Q: What does MACE-MPA-0 (machine-learned potential) give for Cu₂SrGeP in I4mm, no. 107?
A: The atomic volume is 17.8 Å³/atom.

Task: estimate the PBEsol result for MnCo2Ga3 in P4/mmm (-3.6% biaxial strain in the (110) plane, other dimensions held).
Answer: net magnetization 0.37 μB per atom

Task: estimate the LDA result for GaCuSrBa in R3m, no. 160.
Answer: E_form -0.23 eV per atom

Q: What does MS-B86bl give for YAgSeS in P3m1 (-0.5% biaxial strain in the (0001) plane)?
A: The E_strain is 0.466 meV per atom and the mean in-plane stress (negative in compression) is -0.505 GPa.

Q: What does PBEsol+D3(BJ) give for MgCdS2 in P-4m2 (-3.6% biaxial strain in the (001) plane)?
A: The atomic volume is 22.8 Å³/atom.

Q: What does r2SCAN give for Rh₄W in I4/m, no. 87 (keeping the CrRh₄ lattice)?
A: The DOS near EF (about ±0.2 eV) is 1.102 states/eV per atom.

Task: estimate the r2SCAN result for L12 TiPt3 in Pm-3m (remark: without LO-TO splitting).
Answer: maximum zone-center phonon frequency (no LO-TO splitting) 171 cm^-1

Q: What does BEEF-vdW give for Ta5Cu in C2/m?
A: The atomic volume is 17.5 Å³/atom.

Task: estimate the PET-OMat-S+D3(BJ) (machine-learned potential) result for AlCoMn₂ in F4̄3m, no. 216 (under biaxial strain of +3% in the (110) plane).
Answer: atomic volume 11.8 Å³/atom

Task: estimate the rVV10 result for PTeS₂ in P1, no. 1.
Answer: softest optical mode frequency at q = 0 (negative if unstable) 41.18 cm^-1

Task: estimate the SevenNet-l3i5 (machine-learned potential) result for Li₂SiTe₃ in Cc, no. 9.
Answer: atomic volume 29.6 Å³/atom

Q: What does rVV10 give for TaVCSe₂ in P3m1, no. 156 (+1.5% equibiaxial strain in (112̄0), other strain components zero) (remark: without LO-TO splitting)?
A: The maximum zone-center phonon frequency (no LO-TO splitting) is 551 cm^-1.

Task: estimate the HISS result for ZnRu₂V in Fm3̄m, no. 225 (under 10 GPa).
Answer: softest optical mode frequency at q = 0 (negative if unstable) 196.5 cm^-1

Task: estimate the MACE-MPA-0 (machine-learned potential) result for NiRh₄ in I4/m, no. 87 (under 5 GPa) (remark: without LO-TO splitting).
Answer: maximum zone-center phonon frequency (no LO-TO splitting) 209 cm^-1

Q: What does PBEsol give for Ni₂TaMg in Fm3̄m, no. 225?
A: The B0 is 171 GPa.

Q: What does optPBE-vdW give for Cu₂Ni in I4/mmm, no. 139 (-2.4% [110] uniaxial strain, lateral dimensions fixed) (remark: without LO-TO splitting)?
A: The maximum zone-center phonon frequency (no LO-TO splitting) is 249 cm^-1.